Calculated properties

Within DFT-r2SCAN, monoclinic NiSr$_3$Zn$_3$ in C2/m is found to have a plasma energy ħω_p of 2.84 eV, a r.m.s. Fermi speed of 3.52 ×10⁵ m/s, an interconnect figure of merit ρλ of 24.2 ×10⁻¹⁶ Ω m², a ħω_p,min of 2.16 eV, a maximum Drude plasma frequency of 3.35 eV and a best-axis ρλ of 19.1 ×10⁻¹⁶ Ω m². monoclinic CuMnRbS$_3$ in P2$_1$/m was studied in DFT-r2SCAN, where its plasma energy ħω_p equals 1.25 eV, its r.m.s. Fermi speed equals 2.08 ×10⁵ m/s, its interconnect figure of merit ρλ equals 75.7 ×10⁻¹⁶ Ω m², its ħω_p,min equals 0.38 eV, its maximum Drude plasma frequency equals 2.03 eV and its best-axis ρλ equals 30.6 ×10⁻¹⁶ Ω m². Sc2Pd3Ga5 in Cmc21 was studied in DFT-r2SCAN, where its plasma energy ħω_p equals 3.89 eV, its r.m.s. Fermi speed equals 5.17 ×10⁵ m/s, its interconnect figure of merit ρλ equals 17.6 ×10⁻¹⁶ Ω m², its ħω_p,min equals 2.13 eV, its maximum Drude plasma frequency equals 5.32 eV and its best-axis ρλ equals 9.73 ×10⁻¹⁶ Ω m². Within DFT-r2SCAN, Ni14CuAs in Amm2 is found to have a plasma energy ħω_p of 3.82 eV, a r.m.s. Fermi speed of 2.33 ×10⁵ m/s, an interconnect figure of merit ρλ of 10.2 ×10⁻¹⁶ Ω m², a ħω_p,min of 3.70 eV, a maximum Drude plasma frequency of 3.98 eV and a best-axis ρλ of 8.17 ×10⁻¹⁶ Ω m².